{"formula": "Yb3Ag2HgGe3", "sg": "Imm2", "xc": "MS-PBEl", "density of states N(E) averaged over approximately EF ± 0.4 eV [states/eV per atom]": 0.480}
{"formula": "tetragonal MgNa2S4Sn", "sg": "I-4, no. 82", "xc": "PET-OMat-S (machine-learned potential)", "remark": "doubtful: it relaxed to a cell whose proportions differ from the given one's by over 8%", "mean atomic volume [Å^3/atom]": 26.7}
{"formula": "Yb2O2S", "sg": "P-3m1", "case": "at 3 GPa", "xc": "HSE06 hybrid DFT", "a-axis length [Å]": 3.668, "unit-cell parameter c [Å]": 6.414, "ρ_calc [g/cm^3]": 9.114, "mean NN distance [Å]": 2.310, "minimum first-shell coordination distance d_min of S [Å]": 2.791, "first-shell S bond distance (max.) [Å]": 2.791, "measured": "Yb2O2S (La2O3 type, P-3m1) at ambient pressure: a = 3.723, c = 6.503 Å; Yb2O2S (P-3m1) at ambient pressure: density 8.69 g/cm³ (X-ray)"}
{"formula": "cubic copper(II) hexafluorozirconate", "sg": "Fm-3m, no. 225", "xc": "HSE06+D3(BJ)", "remark": "doubtful: the run may have ended in a false, metastable or unconverged electronic or spin state", "calculated energy gap [eV]": 0.00}
{"formula": "orthorhombic La2NiPt", "sg": "Pmc2_1, no. 26", "xc": "PET-OMat-S (machine-learned potential)", "formation energy per atom [eV/atom]": -0.74}
{"formula": "tetragonal HNdS", "sg": "P4/nmm, no. 129", "xc": "HLE17", "magnetic moment per atom [μ_B/atom]": 1.03}
{"formula": "hexagonal FeGe2Mg6", "sg": "P-62m, no. 189", "xc": "r2SCAN meta-GGA", "remark": "doubtful: the run may have ended in a false, metastable or unconverged electronic or spin state", "wavenumber of the lowest-lying optical phonon at the Brillouin zone centre (negative if imaginary) [cm^-1]": -270.6}
{"formula": "tetragonal Ba2CuFeO3S", "sg": "P4/nmm, no. 129", "case": "-3.6% biaxial strain parallel to (100), zero out-of-plane strain", "xc": "mBEEF", "density of states N(E) averaged over approximately EF ± 0.4 eV [states/eV per atom]": 0.140, "spin polarization ratio near the Fermi energy [%]": -44.73, "largest local spin magnetic moment μ_spin [μB]": 3.984}